* In-Al-Zn-O in the amorphous phase, cation composition In:Al:Zn = 1:1:1: DFT-HSE06 (remark: a learned potential made the glass; not checked against measurements) mean effective mass of electrons 0.328 mₑ
* amorphous InGaZnO4 of low density (5.24 g/cm³): DFT-HSE06 (remark: a learned potential made the glass; not checked against measurements) mean effective mass of electrons 0.299 mₑ
* amorphous indium-tin oxide with a cation ratio of In:Sn = 5:1: TASK (remark: a learned potential made the glass; not checked against measurements) mean effective mass of electrons 0.233 mₑ